| compound | system | method | remark | result |
|---|---|---|---|---|
| α-Al2O3 | Zr–Mg complex (Zr_Al–Mg_Al), charge +1, spin 1/2, about C1 symmetry, nucleus: O with 3 Al at 1.86 to 1.95 Å and 1 Mg at 2.10 Å, 2.71 Å from the atom with the most spin | HSE06 | - | net p spin on the atom (in its PAW sphere) 0.019 electrons |
| O vacancy with added N near the SiO2/Si(001) interface (model 2) | in the silicon, 0.8 Å away from interface 1 | HSE06 | one site in one model; shallow levels aren't counted; includes a wider rearrangement of the stack; its depth differs with its charge | stable charge with the Fermi level at the VBM of Si 1 e; stable charge with the Fermi level at the CBM of Si 0.00 e |
| F-substituted 2H-MoS2 (P63/mmc, 6.25% of the S sublattice, 2.3×10²¹ dopants/cm³) | bulk van der Waals crystal, ordered neutral dopants, lattice fixed at undoped-host r2SCAN+rVV10 values, m (Cs) site, without spin-orbit coupling | r²SCAN on r²SCAN+rVV10 geometries | not checked against measurements; another form is close in energy, and other methods may prefer it; other states lie between the host-like edges | calculated change in the band gap on doping (between the host-like band edges) 0.045 eV |
| aqueous-phase rupture of the Si-H bond of Si(OSiH3)(SiH3)2-H (Si native oxide cluster) by OH⁻ accompanied by N(CH3)4⁺ | 3 more waters included explicitly, 1 mol dm⁻³ etchant with its components already associated, proceeds associatively | r²SCAN-D4/SMD//B3LYP-D4 | this method missed its lab check | Gibbs energy of the reactant complex relative to the separated reactants (25 °C) 27.9 kJ/mol; Gibbs energy of the first transition state relative to the separated reactants (Si-O forms and H transfer, 25 °C) 27.1 kJ/mol; Gibbs energy of the first intermediate relative to the separated reactants (adduct, 25 °C) 7.3 kJ/mol; Gibbs energy of the second intermediate relative to the separated reactants (with the bond broken and a new group on the center, 25 °C) 11.0 kJ/mol; Gibbs energy of the product complex relative to the separated reactants (25 °C) -94.2 kJ/mol |
| 2H-AlN | Zn–Ti complex (Zn_Al–Ti_Al), charge -1, spin 1/2, about Cs symmetry, nucleus: Ti with 4 N at 1.90 to 2.10 Å, part of the defect and with the most spin | r²SCAN on HSE06 geometries | not checked against measurements | quadrupole coupling eQVzz/h of ⁴⁷Ti 25.3 MHz |
| indium zinc oxide (amorphous, 5 In per 1 Zn) | O atom (neighbours Zn at 1.94 Å (which has 4 O), Zn at 1.98 Å (4 O), In at 2.21 Å (6 O), In at 2.26 Å (5 O); 2.57 Å from the defect) at interstitial H (charge -1; as H on metal; nearest metals Zn at 1.7 Å, In at 2.0 Å, Zn at 2.5 Å, Zn at 3.2 Å and In at 3.3 Å) | r²SCAN | such values missed their lab check; a learned potential made the glass; usually not the lowest form at this charge | quadrupole coupling C_Q of ¹⁷O -1.96 MHz; field-gradient asymmetry η 0.28 |
| clean monoclinic ZrO2(-111) surface | Cl atom (bonded to Mo; Cl-Mo 2.29 Å) of intact adsorbed MoOCl4, surface coverage 0.75 nm⁻² | r²SCAN on r²SCAN+rVV10 geometries | partly dissociated, with a bond stretched by over 18%; less sure, as electrons probably drifted into a level that the hole pulls down | Bader charge of Cl (with the core hole, counting its charge) 0.12 e; adsorbate's gain of Bader electrons with the core hole (which overstates the charge transfer) 0.31 |
| β-Ga2O3 | Si–Li complex (Si_Ga–Li_Ga), charge +1, spin 1, on the Ga site with 4 O at a mean 1.84 Å and the Ga site with 4 O at a mean 1.84 Å, about C1 symmetry, nucleus: O with 1 Li at 1.97 Å and 2 Ga at 2.00 to 2.03 Å, with the most spin | HSE06 | - | principal ¹⁷O hyperfine value (smallest in size) 42.1 MHz; principal ¹⁷O hyperfine value (middle in size) 43.6 MHz; principal ¹⁷O hyperfine value (largest in size) -159 MHz; core-polarization part of the isotropic ¹⁷O hyperfine coupling 57.9 MHz |
| nitrogen substituting for oxygen in amorphous gallium zinc oxide with Ga:Zn = 1:1 | at an O site with original bond lengths of 1.85 and 1.89 Å (Ga–O) and 1.97 Å (Zn–O) | DD-PBE0 | a learned potential made the glass; not checked against measurements, and a related check on crystals missed; one site in one model; includes a lasting rearrangement of the glass | transition level below conduction band (+1/-1) 2.18 eV; transition level above valence band (+1/-1) 1.92 eV |
| gas-phase protolysis NbH3Cp2 + N2H4 → NbH2(NH2NH)Cp2 + H2 | - | ωB97M-V//ωB97X-D3(BJ) | this method missed its lab check on transition metals' reaction enthalpies | reaction enthalpy at 298 K 33.9 kJ/mol; Gibbs energy of reaction at 100 °C and 1 bar 47.1 kJ/mol; Gibbs energy of reaction at 200 °C and 1 bar 50.2 kJ/mol; Gibbs energy of reaction at 300 °C and 1 bar 52.9 kJ/mol; Gibbs energy of reaction at 400 °C and 1 bar 55.3 kJ/mol |
| bare NiSi (010) substrate (Pnma axes, b < a, c) | surface Ni atom (bonded to 6 Si, and to Ti of the adsorbate; 1.4 Å below the adsorbate-free surface's top heavy atom) beside intact adsorbed Ti(OMe)4, surface coverage 0.89 nm⁻² | r²SCAN on r²SCAN+rVV10 geometries | the thin slab distorts; the surface is metastable, as it has a lower form; partly dissociated, with a bond stretched by over 18% | Bader charge of Ni (ground state) -0.47 e; Bader charge of Ni (with the core hole, counting its charge) -0.09 e |
| C2H5 on CH2CHCH2/Mo(110) at a precoverage of 2.7 CH2CHCH2/nm² | 1.12 nm² surface supercell | r²SCAN+rVV10//rev-vdW-DF2 | the same calculation in rev-vdW-DF2 missed its lab check on clean surfaces | formation energy (against CH4(g) and H2(g)) 0.66 eV; change in adsorption energy from the clean surface (positive if weaker) 0.28 eV |